compound & space group & theory & average volume per atom [Å³/atom] \\
\hline
CuZn2O3 & No. 131 & r²SCAN & 11.5 \\
V2TcCo3Si2 & No. 224 & r²SCAN & 11.7 \\
MnInO(AsO4) & No. 15 & r2SCAN+U+rVV10 & 13.0 \\
B6P & Cmce & r²SCAN & 9.1 \\
Mn2N3 & Pbca & r²SCAN & 13.2 \\
Ni3Pd13Te2 & P321 & r²SCAN & 15.2 \\
PdCrSe3 & No. 6 & r2SCAN+rVV10 & 19.8 \\
Y2TaTe5 & No. 2 & r2SCAN+rVV10 & 32.8 \\